Calculated properties

- RbZnI3 (Cmc2_1, No. 36): DD-r²SCANH theoretical band gap 5.61 eV